Simulation summary

HSE06 hybrid DFT run on PdNiCuSn in Pmmm finished: computed E_gap = 0.00 eV
GGA-PBEsol run on Na₂Al₂As₃ in P2₁/c, biaxial ε∥ = -2.4%, (010) plane finished: E_strain = 6.537 meV per atom, half-trace of the in-plane stress tensor (compression negative) = -1.953 GPa
HSE06 hybrid DFT run on CdZn₅Se₄Te₂ in P31m, biaxial ε∥ = -0.8%, (0001) plane finished: computed E_gap = 1.90 eV
HSE06 hybrid DFT run on SnHg₃Se₄ in I4̄2m, uniaxial ε_[100] = +2%, ε⊥ = 0 finished: mean NN distance = 2.732 Å, minimum first-shell distance around Sn = 2.899 Å, maximum distance from Sn to its first-shell neighbors = 2.899 Å
HSE06+D3(BJ) run on VSb₂S₆ in R3 (remark: doubtful: it includes the strain energy of another functional's geometry) finished: enthalpy of formation = -0.35 eV/atom
MACE-MPA-0 (machine-learned potential) run on Au₇AgCuSn₃ in Imm2, uniaxial ε_[010] = +2.4%, ε⊥ = 0 finished: E_strain = 3.215 meV per atom, axial stress under uniaxial loading (tensile positive) = 2.181 GPa
DFT-LDA run on Ni5Cu in P-6m2 finished: mean density of states in a window of roughly ±0.2 eV centred on EF = 1.648 states/eV per atom, spin polarisation in the vicinity of the Fermi level = -75.84 %, maximum local spin moment = 0.618 μB, magnetocrystalline anisotropy energy (positive for an easy axis) = -0.019 meV per atom, volumetric magnetocrystalline anisotropy Kmc (positive for easy axis, negative for easy plane) = -0.295 MJ/m³, orbital contribution to the magnetic moment of the most magnetic element = 0.041 μB
GGA-PBEsol run on PrPd2In in Fm-3m finished: magnetic moment = 0.52 μB/atom
MACE-MPA-0 (machine-learned potential) run on PuRh₂Si₂ in I4/mmm, biaxial ε∥ = +3%, (100) plane (remark: not the ground state) finished: E_strain = 17.98 meV per atom, half-trace of the in-plane stress tensor (compression negative) = 5.463 GPa
r2SCAN meta-GGA run on Ti3Ru4Ni2Al3 in P-3m1 (remark: doubtful: the average over energy may be far from the value at the Fermi level itself, and can even change the other way) finished: mean density of states in a window of roughly ±0.4 eV centred on EF = 0.338 states/eV per atom
GGA-PBEsol run on Ga₂BiSb in P4̄m2, P4̄m2 ordering, 33% unlike pairs finished: enthalpy of formation = -0.04 eV/atom
SevenNet-0 (machine-learned potential) run on MoCo₂Pt in P4/mmm finished: lowest zone-center optical phonon frequency (negative if imaginary) = 42.16 cm-1